Calculated properties

amorphous InGaZnO$_{4}$ (a-InGaZnO$_{4}$), In atom (bonded to 6 O; 3.94 Å from the defect) at an O vacancy (charge 0; the missing O was bonded to 2 Ga and 1 Zn; nearest metals Ga at 1.6 Å, Zn at 1.6 Å, Ga at 1.7 Å, Zn at 3.1 Å and In at 3.3 Å)
functional: LAK on r2SCAN geometries
remark: such values missed their lab check, which had only other elements; a learned potential made the glass
¹¹⁵In quadrupole coupling C_Q (eQV_zz/h): -210 MHz